Crystal & Case & Theory & Remark & A_iso(¹³C) [MHz] & Dipolar part of the ¹³C hyperfine interaction, (A∥ − A_iso)/2 [MHz] \\
\hline
4H-SiC & interstitial boron (B_i), 4H polytype, charge 0, spin 1/2, about Cs symmetry, nucleus: C with 4 Si at 1.88 to 1.91 Å, 2.99 Å from the atom with the most spin & r²SCAN on HSE06 geometries & this charge is never the stable one; in a test radical the isotropic part was over 25% off the all-electron value & 12.0 & 0.99 \\
diamond (C) & vacancy-hydrogen pair (v_C–H_i), charge 0, spin 3/2, about C3v symmetry, nucleus: C with 3 C at 1.49 Å, with the most spin, mean of 3 alike & r²SCAN on HSE06 geometries & a state with opposed spins is lower; not HSE06's ground state; in a test radical the isotropic part was over 25% off the all-electron value & 79.3 & 25.4 \\